DFT results

Formula  Case  Theory  Remark  Transition-state level, with the zero of energy at the separated reactants [eV]  E$_a$ from the adsorbed state [eV]  Inhibitor-induced shift in transition-state energy (inhibited minus uninhibited surface, each at its best site) [eV]  ΔE$_{rxn}$ (separated reactants → adsorbed products) [eV]  E(separated products) − E(separated reactants) [eV]
methylated amorphous SiO$_2$ with 2.8 × 10¹⁴ Si-CH$_3$/cm² and 1.4 × 10¹⁴ OH/cm² (SiOCH model)  reaction Ru(acac)2(CO)2 → Ru(acac)2(CO)* + CO (Ru(acac)2(CO)2 = bis(acetylacetonato)dicarbonylruthenium) at a full inhibitor layer of (dimethylamino)trimethylsilane (bound by SiMe3(NMe2) + H* → SiC3H9* + C2H7N; 0.7 per nm²), 1.45 nm² cell  optB88-vdW//r2SCAN+rVV10  not checked against measurements; one patch of a glass that a learned potential made; the slab may have a lower form  0.83  2.14  0.43  0.69  1.00